Simulation summary

## Mg₆S₂Se₃Te (Pm, monoclinic)
PET-MAD-S 1.6 (machine-learned potential) results
remark: without LO-TO splitting
highest zone-center phonon: 351 cm-1

## WTe3 (Cmcm), +3.6% shear strain between [001] and [100]
r2SCAN results
density of states within about 0.2 eV of the Fermi level: 0.367 states/eV per atom

## CdN₃ (P2₁/c, monoclinic)
rev-vdW-DF2 results
volume: 15.2 Å³/atom

## Bi₂SSe₂ (C2/m, monoclinic)
r2SCAN results
calculated band gap: 0.77 eV